First-principles data

Ta2W3Mo2 (C2/m), V_W^{0} (8-fold site), 28-site supercell
functional: DFT (r2SCAN)
N(E) within ~0.4 eV of E_F: 0.579 states/eV per atom